Simulation summary

Q: What does DFT-PBEsol give for BaZrN$_2$ (space group R$\bar{3}$m)?
A: The energy of formation is -1.26 eV per atom.

Q: What does PET-OMat-S (machine-learned potential) give for TiAgSi2 (space group P4/nmm)?
A: The energy of formation is -0.24 eV per atom.

Q: What does DFT (LDA) give for BaVBr$_6$ (space group R$\bar{3}$) (remark: doubtful: it includes the strain energy of another functional's geometry)?
A: The energy of formation is -1.77 eV per atom.

Task: estimate the MACE-MPA-0 (machine-learned potential) result for Ag7In (space group Fmmm).
Answer: energy of formation -0.03 eV per atom

Task: estimate the DFT-PBEsol result for NbCrSi$_3$C$_5$ (space group P3m1).
Answer: energy of formation 0.05 eV per atom

Q: What does DFT-HSE06 give for C$_{10}$H$_{10}$Br$_2$N$_2$Pd (space group C2/m) (remark: doubtful: it includes the strain energy of another functional's geometry)?
A: The energy of formation is -0.13 eV per atom.

Q: What does DFT (LDA) give for NbS$_2$H (space group R3m)?
A: The energy of formation is -1.07 eV per atom.

Task: estimate the vdW-DF result for HfTiAg (space group P4/nmm) (remark: doubtful: it includes the strain energy of another functional's geometry).
Answer: energy of formation 0.03 eV per atom